Simulation summary

With DFT (PBEsol), we obtain for GaAl6As7 in I-4m2 a bulk modulus of 72 GPa.

With rev-vdW-DF2, we obtain for GaBNAs in P-6m2 a bulk modulus of 68 GPa.

Calculations on ZnInGaSe3Te in P1 with DFT (PBEsol) yield a bulk modulus of 35 GPa.

With DFT (PBEsol), we obtain for La4As in Pm-3m a bulk modulus of 42 GPa.

With DFT (r2SCAN), we obtain for TaAl3 in P4/mmm a bulk modulus of 120 GPa.

With DFT (PBEsol), we obtain for Sn4PbSi3 in R3m a bulk modulus of 49 GPa.

With DFT (PBEsol), we obtain for MnPbAl2 in I4/mmm a bulk modulus of 64 GPa.

Calculations on BaMg2Cu2 in I4/mmm with DFT (PBEsol) yield a bulk modulus of 42 GPa.

With PET-MAD-S 1.6 (machine-learned potential), we obtain for HfZrCdAg in P4mm (remark: doubtful: it relaxed to a cell whose proportions differ from the given one's by over 8%) a bulk modulus of 84 GPa.

With HSEsol, we obtain for Y2SnS in R-3m a bulk modulus of 77 GPa.

Calculations on AcLu3O6 in Cm with DFT (r2SCAN) yield a bulk modulus of 145 GPa.

With GFN1-xTB (tight binding), we obtain for SnSi5C6 in C222 a bulk modulus of 196 GPa.

Calculations on Ti2WAl3 in Cmmm with DFT (PBEsol) yield a bulk modulus of 143 GPa.

With PET-OMAD-S (machine-learned potential), we obtain for Ca2Pd3Sn2 in R3m a bulk modulus of 76 GPa.

With SevenNet-0 (machine-learned potential), we obtain for In4NPAs2 in P3m1 a bulk modulus of 51 GPa.

With rVV10, we obtain for LaFBrI in R3m a bulk modulus of 30 GPa.

Calculations on NaAgCaSnS4 in I-4 with DFT (PBEsol) yield a bulk modulus of 41 GPa.

Calculations on Pt3Ni2Ag in P4/mmm with EAM (force field) yield a bulk modulus of 187 GPa.

Calculations on MgPd2Ag3 in P6/mmm with DFT (PBEsol) yield a bulk modulus of 111 GPa.

Calculations on MoAs2 in C2/m (started as C2/m) with DFT (r2SCAN) yield a bulk modulus of 150 GPa.

With PBEsol0+SOC, we obtain for SrAsH in P21/m a bulk modulus of 38 GPa.

Calculations on Ca2AgZn2 in Immm with DFT (PBEsol) yield a bulk modulus of 48 GPa.

Calculations on HfPdCuSn in F-43m with HSE12s yield a bulk modulus of 144 GPa.

With PET-OMat-S (machine-learned potential), we obtain for La2PdCuGe2 in P-6m2 a bulk modulus of 76 GPa.

Calculations on YVB4 in P6/mmm with PET-OMat-S (machine-learned potential) yield a bulk modulus of 195 GPa.

With LDA+U, we obtain for Li3PSe4 in I-42m a bulk modulus of 32 GPa.

With GFN1-xTB (tight binding), we obtain for InGa2P2As in I-4m2 a bulk modulus of 70 GPa.

With DFT (PBEsol), we obtain for Cu2ZnHfS4 in I-42m a bulk modulus of 85 GPa.

With MACE-MPA-0 (machine-learned potential), we obtain for In3WTe2 in I4/mmm (remark: doubtful: the cell is unstable against strain in DFT) a bulk modulus of 41 GPa.

With SevenNet-0 (machine-learned potential), we obtain for Hf2Ru6B in Fm-3m a bulk modulus of 236 GPa.

Calculations on KAgCu2Br4 in I222 with PET-OMat-S (machine-learned potential) yield a bulk modulus of 10 GPa.

Calculations on Na2CaSnBr6 in R3 with DFT (PBEsol) yield a bulk modulus of 22 GPa.